First-principles data

formula  symmetry  system  method  remark  result
Ni2Al3  P-3m1  He trapped at a vacancy of Al, the lowest of the inequivalent Al sites, He next to 5 Ni and 3 Al, including the vacancy's formation, He taken from He gas, removed Al referred to the pure element  RPBE on rescaled r2SCAN geometries  not checked against measurements; a lower form may have been missed  solution energy E_sol excluding zero-point energy 4.38 eV; E_sol incl. r2SCAN ZPE 4.44 eV
In-Ga-O in the amorphous phase (In:Ga at. ratio 2:1)  -  O atom (bonded to 1 In and 2 Ga; 3.01 Å from the defect) at an O vacancy holding one H (charge -1; as H on metal; the missing O was bonded to 3 In and 1 Ga; nearest metals In at 1.9 Å, Ga at 2.1 Å, In at 2.1 Å, In at 2.6 Å and In at 3.3 Å)  r2SCAN  not checked against measurements; a learned potential made the glass; the structure isn't a minimum in HSE06; it may ionize in a larger cell; metals trap two of the electrons, and in HSE06 such forms are almost never as stable as charge +1; without the cell's charged background, about 0.2 eV higher per unit of positive charge; with the core hole its sign may differ  O 1s binding energy shift in the initial-state approximation, relative to the O mean in the pristine film 0.77 eV; ΔEB(O 1s, initial state) with respect to the same site in the defect-free cell 0.23 eV
As-for-Si substitution at a Si dangling bond with three N back-bonds near the interface of Si₃N₄ on polar GaN surfaces  -  5.1 Å into amorphous Si₃N₄ from interface 2 (N face, (0001̄), of GaN)  HSE06  one site in one model  total spin magnetization in charge state -1 1 Bohr magnetons; shortest interatomic distance from the As atom to a bonded neighbour, N, charge state -1 1.839 Å; IAO charge on the arsenic atom (q = -1) 0.65 e; Hirshfeld spin on the main spin-bearing atom, As, q = -1 0.56 Bohr magnetons
S diffusion along the coincidence interface of Rh(111) with TiN(001)  -  matched at 16:11 surface cells, rotated by 4.3°, TiN strained by 2.4% and -0.8%  PBEsol  the same calculation in r2SCAN missed its lab check; an idealized interface  activation energy for migration of the S–vacancy pair on Rh sites along [1̄01] 1.42 eV; activation energy for migration of the S–vacancy pair on Rh sites along [12̄1] 1.42 eV; Em(S_i) along [1̄01], interstitial or interstitialcy 1.54 eV; Em(S_i) along [12̄1], interstitial or interstitialcy 1.54 eV